Crystal; System; Functional; Remark; Result
oxygen-assisted abstraction N₂H₄* + O* → NH₂NH* + OH* on Ru(0001) precovered with 11.8 O per nm²; periodic surface cell of 1.02 square nanometres; harmonic transition-state theory on r2SCAN+rVV10//rev-vdW-DF2; "the same calculation in rev-vdW-DF2 missed its lab check on clean surfaces' barriers; the barrier may be too low, as DFT didn't follow the whole path"; "log10 of the site-normalized forward rate constant in s⁻¹ at unit coverages, 200 °C 4.1; log10 of the site-normalized forward rate constant in s⁻¹ at unit coverages, 300 °C 5.6; log10 of the site-normalized forward rate constant in s⁻¹ at unit coverages, 400 °C 6.7; log₁₀(k_−1/s⁻¹), reverse step, per site with θ = 1 for each reacting adsorbate, T = 300 °C 2.9"
the reaction CH* + O* → OH* + C* on Mo(321); -; harmonic transition-state theory on optB88-vdW//rev-vdW-DF2; the same calculation in rev-vdW-DF2 missed its lab check on barriers; "log10 of the site-normalized forward rate constant in s⁻¹ at unit coverages, 200 °C 0.1; log10 of the site-normalized forward rate constant in s⁻¹ at unit coverages, 300 °C 2.4; log10 of the site-normalized forward rate constant in s⁻¹ at unit coverages, 400 °C 4.0; log₁₀(k_−1/s⁻¹), reverse step, per site with θ = 1 for each reacting adsorbate, T = 300 °C 7.7"
reaction Rh(hfac)(CO)2* + O* → Rh(hfac)(CO)* + CO2* on Rh(211); hfac: hexafluoroacetylacetonate; harmonic transition-state theory on RPBE//rev-vdW-DF2; "the saddle is only one stage's, and another may be higher; DFT didn't follow the whole path"; "log10 of the site-normalized forward rate constant in s⁻¹ at unit coverages, 200 °C -6.2; log10 of the site-normalized forward rate constant in s⁻¹ at unit coverages, 300 °C -3.0; log10 of the site-normalized forward rate constant in s⁻¹ at unit coverages, 400 °C -0.8; log₁₀(k_−1/s⁻¹), reverse step, per site with θ = 1 for each reacting adsorbate, T = 300 °C 1.7"
IrCl(CO)₂(ads) → IrCl(CO)(ads) + CO(ads) on Ir(111); -; harmonic transition-state theory on r2SCAN+rVV10//rev-vdW-DF2; the same calculation in rev-vdW-DF2 missed its lab check on barriers; "log10 k_fwd (s⁻¹) at 200 °C 9.0; log10 k_fwd (s⁻¹) at 300 °C 9.7; log10 k_fwd (s⁻¹) at 400 °C 10.3; log₁₀(k_−1/s⁻¹), reverse step, per site with θ = 1 for each reacting adsorbate, T = 300 °C 5.4"